compound, system, theory, remark, C_Q (e²qQ/h) of ¹⁷O [MHz]
amorphous InGaZnO4 (cooled at 270 K/ps), "O atom (bonded to 1 In, 1 Ga and 2 Zn at 1.90 to 2.27 Å), defect-free, quenched sample 4", r2SCAN with semicore states, such values missed their lab check; a learned potential made the glass, -4.67